{"formula": "C6H6N4O2", "sg": "No. 2", "case": "+2% equibiaxial strain in (100)", "xc": "r²SCAN+D3(BJ)", "first-shell N bond distance (max.) [Å]": 1.338, "out-of-plane strain ε_⊥ for the (100) orientation [%]": -1.276}
{"formula": "AgAu2Sb", "sg": "No. 123", "xc": "DFT-PBEsol", "remark": "without LO-TO splitting", "top zone-centre optical mode [cm-1]": 131}
{"formula": "PdAg3PtNb", "sg": "No. 1", "xc": "DFT-r2SCAN", "D(E) averaged from about 0.4 eV below to about 0.4 eV above E_F [states/eV per atom]": 0.582, "energy relative to the Pm ordering [meV atom⁻¹]": -0.701}
{"formula": "Ni5Fe", "sg": "No. 65", "xc": "EAM (force field)", "remark": "without LO-TO splitting", "top zone-centre optical mode [cm-1]": 315}
{"formula": "Al2AgLiSe4", "sg": "No. 82", "xc": "DFT-r2SCAN", "directionally averaged hole effective mass (harmonic mean) [m_0]": 1.442, "Hill-averaged shear modulus G_H [GPa]": 19.32, "VRH-averaged elastic modulus E [GPa]": 51.16, "C11 [GPa]": 66.96, "C12 [GPa]": 36.34}
{"formula": "NbHf2CrN4", "sg": "No. 12", "xc": "MACE-MPA-0 (machine-learned potential)", "Hill-averaged shear modulus G_H [GPa]": 88.83, "VRH-averaged elastic modulus E [GPa]": 233.6, "Poisson's ratio ν_H in the Hill approximation": 0.315, "longitudinal sound velocity v_l (polycrystalline) [km/s]": 5.547, "aggregate shear-wave velocity V_S [km/s]": 2.882, "Debye temperature (elastic) [K]": 434.1}
{"formula": "PbCu2Dy", "sg": "No. 225", "xc": "DFT-HSE06", "D(E) averaged from about 0.2 eV below to about 0.2 eV above E_F [states/eV per atom]": 1.700, "DOS spin polarization near E_F [%]": -86.71, "largest atomic spin magnetic moment [μB]": 4.943}
{"formula": "AuPdCa", "sg": "No. 74", "xc": "DFT-PBEsol", "volume per atom [Å^3/atom]": 19.4}
{"formula": "Cd2Ag3PO6", "sg": "No. 12", "xc": "DFT-HSE06", "volume per atom [Å^3/atom]": 13.4}
{"formula": "Mn2Ag2NiO6", "sg": "No. 146", "case": "external pressure of 6 GPa", "xc": "PBEsol+DMFT", "largest long-lived d-shell local moment in the paramagnetic state [μB]": 2.935, "largest unscreened (instantaneous) d-shell local moment [μB]": 3.119}
{"formula": "SnZr2", "sg": "No. 194", "xc": "SevenNet-0 (machine-learned potential)", "heat of formation [eV atom⁻¹]": -0.46}
{"formula": "SrCoCuZn", "sg": "R3m", "xc": "DFT-HSE06", "volume per atom [Å^3/atom]": 22.1}
{"formula": "Cu4CaAs2", "sg": "No. 136", "xc": "PET-MAD-S 1.6 (machine-learned potential)", "volume per atom [Å^3/atom]": 15.5}
{"formula": "ZnSiPAs", "sg": "No. 9", "xc": "PBEsol+D3(BJ)", "heat of formation [eV atom⁻¹]": -0.20}
{"formula": "ordered Mg0.8Zn0.2Te", "sg": "No. 166", "xc": "DFT-r2SCAN", "energy at which optical absorption first reaches 10 per micrometre [eV]": 2.307, "reflectance (589 nm) [%]": 32.58, "RI at 589 nm": 3.650, "optical constant k at λ = 589 nm": 0.180, "RI at 193 nm": 1.696, "optical constant k at λ = 193 nm": 2.634}
{"formula": "thortveitite-type copper pyroarsenate", "case": "uniaxially strained by +1.6% along [001], zero transverse strain", "xc": "PET-OMat-S (machine-learned potential)", "E_strain [meV atom⁻¹]": 0.878, "longitudinal stress in uniaxial tension (+) or compression (−) [GPa]": 1.338}
{"formula": "ordered Cd0.25Hg0.75S", "sg": "No. 160", "case": "uniaxially strained by -1.2% along [11-20]", "xc": "DFT-r2SCAN", "average lateral strain [%]": 0.445}
{"formula": "hafnium silicate (HfSiO4)", "sg": "No. 65", "case": "-1.2% equibiaxial strain in (010)", "xc": "DFT (LDA)", "directionally averaged hole effective mass (harmonic mean) [m_0]": 1.647}
{"formula": "HfZrAl4O10", "sg": "No. 38", "xc": "DFT-r2SCAN", "volume per atom [Å^3/atom]": 11.1}
{"formula": "BiNiPd6", "sg": "No. 123", "xc": "DFT (LDA)", "minimum optical phonon frequency ω_min at the Γ point (imaginary modes negative) [cm-1]": 79.63}
{"formula": "NaBa2O6Br", "sg": "Fm-3m", "xc": "DFT-PBEsol", "remark": "without LO-TO splitting", "top zone-centre optical mode [cm-1]": 656}
{"formula": "Hf4Ag3AuCu16", "sg": "P-43m", "xc": "DFT-r2SCAN", "D(E) averaged from about 0.4 eV below to about 0.4 eV above E_F [states/eV per atom]": 0.416}
{"formula": "AsInO3", "sg": "No. 62", "xc": "GAM", "volume per atom [Å^3/atom]": 13.4}
{"formula": "ordered Hf0.4Zr0.6N", "sg": "No. 139", "xc": "DFT (LDA)", "D(E) averaged from about 0.2 eV below to about 0.2 eV above E_F [states/eV per atom]": 0.324}